substitutional nitrogen (N_O) with additional fluorine near the a-SiO₂/a-InGaZnO₄ heterointerface, d_int = 1.3 Å (in a-InGaZnO₄, from interface #1)
functional: HISS
remark: one site in one model; shallow levels aren't counted; includes a wider rearrangement of the stack; its depth differs with its charge
q(EF = E_VBM), a-InGaZnO₄: 6 e
stable charge state with the Fermi level at the conduction band minimum of a-InGaZnO₄: -2 e